Calculated properties

compound; case; method; remark; result
P63mc phase of ZnO incorporating 2.6×10²¹ La atoms per cm³ in place of 6.25% of its Zn atoms; neutral dopants in a periodic supercell, undoped r2SCAN lattice parameters, without SOC; LAK on r2SCAN geometries; not checked against measurements; electron Fermi energy (E_F − E_c) with the donors replaced by host atoms and their electrons compensated by jellium 1.746 eV
SnO2 (P42/mnm) with Cl on 1.56% of the O sites (8.6×10²⁰ cm⁻³); periodic array of neutral dopants, at the undoped r2SCAN lattice, site symmetry mm2, no spin-orbit coupling; TASK on r2SCAN geometries; "not checked against measurements; another form is close in energy, and other methods may prefer it"; ε_F − ε_c 1.023 eV
SiGe (F-43m) at a substitutional Bi doping level of 8.7×10²⁰ cm⁻³ (Ge-site dopant fraction x = 3.7%); ordered alloy, neutral dopants in a periodic supercell, undoped r2SCAN lattice parameters, without SOC; TASK on r2SCAN geometries; not checked against measurements; electron Fermi energy (E_F − E_c) with the donors replaced by host atoms and their electrons compensated by jellium 0.263 eV
Te-doped Si (Fd-3m, 7.7×10²⁰ cm⁻³, 1.56 at.% substitutional Te); neutral dopants in a periodic supercell, undoped r2SCAN lattice parameters, without SOC; r²SCAN; not checked against measurements; "Fermi level relative to the conduction band minimum in the rigid-band model of the undoped host with the same number of electrons 0.349 eV; DOS(E_F) of the pristine host under equivalent rigid-band electron doping 7.8e+21 per eV per cm³"